SiMe3(NHSiMe3) adsorbed on Si(111), with one CH3 on each top Si atom, coverage 0.87 × 10¹⁴ cm⁻², molecular state; RPBE-D3//r2SCAN+rVV10 (remark: not checked against measurements); adsorbate binding energy Eb (more negative = stronger binding): -0.43 eV
H* on Ru(0001) with 10.1 pre-adsorbed O* per nm², surface cell area 1.59 nm²; optB88-vdW//rev-vdW-DF2 (remark: the same calculation in rev-vdW-DF2 missed its lab check on clean surfaces); ΔE_form, H2(g) reference: -0.24 eV
a free-standing (011) film of 8 cation layers cut from polar orthorhombic (Pca21) HfO2, polar axis c, with 3 HCl taken up on each face per 37 Å² cell; one-shot HSE06 on r2SCAN+rVV10 orbitals and geometries (remark: not checked against measurements; it may have no barrier to the lower form; sensitive to the arrangement of H; only metastable; the k-mesh can miss a band edge); electron affinity of the P+ face measured from the bulk EC: 2.39 eV; Eea relative to the bulk conduction-band edge (negatively polarised face): 2.97 eV
Cp_ad → CHCHCHCHCH_ad reaction on the (111) face of Ni; RPBE//rev-vdW-DF2; ETS − EIS, with the adsorbed reactant as initial state: 1.02 eV
vitreous HfSiO4, one Ne atom, at the bottleneck of one simulation cell, within a ring of 2 Hf, 3 Si and 5 O, centered 2.26 Å from the nearest atom of the unperturbed glass, shortest contact Ne···O 2.47 Å; r2SCAN+rVV10 (remark: a learned potential made the glass; the top is approximate, as no saddle converged); jump length across the barrier: 5.0 angstrom; maximum displacement of any glass atom between the initial and final states of the hop: 0.2 angstrom; single-hop migration barrier from the shallower site (coarser settings): 0.31 eV; activation energy for that single hop out of the deeper well (coarser computational settings): 0.53 eV
ZnF2(110) with one added ZnF2 unit, reaction ZnCl* + F* + SiCl4(g) → ZnCl2* + SiFCl3(g) at the added Zn atom (originally bonded to 5 F), 1.65 nm² surface cell; HSE06-D3(BJ)//r2SCAN+rVV10 (remark: not checked against measurements); reaction energy of ligand uptake: -0.88 eV
4H-silicon carbide (space group P63mc), cobalt incorporated on the silicon sublattice, 4H polytype, charge -2, spin 3/2, on the hexagonal site of Si, about C3v symmetry, nucleus: Si with 4 C at 1.83 to 1.90 Å, 3.07 Å from the atom with the most spin, mean of 3 alike; r2SCAN on HSE06 geometries (remark: the isotropic part lacks core polarization); ²⁹Si isotropic hyperfine coupling constant: -2.38 MHz; axial component b of the ²⁹Si hyperfine tensor (A∥ = a + 2b): -0.35 MHz
monoclinic gallium oxide, sodium incorporated on the gallium sublattice, ground-state configuration in each charge state; DD-r2SCAN (remark: not checked against measurements); (0/−1) thermodynamic transition level above the valence band edge: 1.71 eV; pressure coefficient of the energy separation from the VBM up to the (0/-1) level: 6 meV/GPa; pressure coefficient of the energy separation from the (0/-1) level up to the CBM: 39 meV/GPa